Calculated properties

BiZnF6 [P-31c]
functional: DFT-r2SCAN
magnetic polarization J: 0.025 T
spin polarization at the Fermi level: 2 %

monoclinic Na2CrH2F8 [C2/m]
functional: r²SCAN+U
magnetic polarization J: 0.17 T

rhombohedral Cu2MnTeO6 [R3]
functional: r²SCAN+U
magnetic polarization J: 0.32 T
spin polarization at the Fermi level: 100 %

V5Fe6Ni [Immm]
functional: DFT-r2SCAN
magnetic polarization J: 0.53 T
spin polarization at the Fermi level: -20 %

orthorhombic Cs5P2Br2 [Cmce]
functional: r²SCAN+rVV10
magnetic polarization J: 0.032 T

tetragonal Fe4NiRh3 [I4/mmm]
functional: DFT-r2SCAN
magnetic polarization J: 1.88 T
spin polarization at the Fermi level: -72 %

PaP2O7 [P212121]
functional: DFT-r2SCAN
magnetic polarization J: 0.068 T

MoNi5Pt6 [Cmmm]
functional: DFT-r2SCAN
magnetic polarization J: 0.30 T
spin polarization at the Fermi level: -53 %